Computed values

interstitial B inside the layer in free-standing monolayer 2H-MoS2 by r2SCAN+rVV10 + SOC (remark: the same atoms are lower as another defect; such values missed their lab check) → transition level above valence band (+1/0) 0.91 eV, transition level below conduction band (+1/0) 0.82 eV, transition level relative to the vacuum level (+1/0) -5.21 eV, transition level above valence band (0/-1) 1.58 eV, transition level below conduction band (0/-1) 0.15 eV, transition level relative to the vacuum level (0/-1) -4.54 eV
bare Si(100) slab with p(2×2) dimer buckling, C atom (bonded to 3 H and N; one of 8 alike) of intact adsorbed Sn(NMe2)4, 0.85 nm⁻² coverage by r2SCAN on r2SCAN+rVV10 geometries (remark: at best metastable, as a reacted form is lower) → Bader charge of C (ground state) 0.36 e, Bader charge of C (with the core hole, counting its charge) -0.75 e, adsorbate's gain of Bader electrons with the core hole (which overstates the charge transfer) 0.17, range of the initial-state C 1s shifts over the like atoms (highest less lowest) 0.59 eV
low-density amorphous structure of InGaZnO4 at 5.53 grams per cubic centimetre, O atom (bonded to 2 In and 1 Ga; 3.37 Å from the defect) at interstitial H (charge +1; as a hydroxyl; nearest metals Zn at 2.4 Å, Ga at 2.6 Å, Ga at 2.6 Å, In at 3.1 Å and Zn at 3.2 Å) by r2SCAN (remark: such values missed their lab check; a learned potential made the glass) → quadrupole coupling C_Q of ¹⁷O 5.34 MHz, field-gradient asymmetry η 0.44
6-atom Mo cluster on bare C54-TiSi2(001) by r2SCAN+rVV10 (remark: the thin slab distorts; the surface is metastable, as it has a lower form; this method missed its lab check; reactions weren't searched for, so a lower one may exist) → energy of a form that breaks surface bonds, relative to the lowest intact form -2.56 eV